DFT results

Rb3AgCr2O8 (P-3m1)
functional: vdW-DF-cx
mean atomic volume: 17.1 Å3/atom